{"formula": "Co₂LaNi₂Zn", "sg": "Ama2", "xc": "DFT (PBEsol)", "mean Co–neighbor distance (6 nearest neighbors) [angstrom]": 2.442}
{"formula": "CoLiNaO₄Ti", "sg": "Cm", "xc": "DFT (PBE)", "mean Co–neighbor distance (6 nearest neighbors) [angstrom]": 2.128, "mean Ti–neighbor distance (6 nearest neighbors) [angstrom]": 2.001}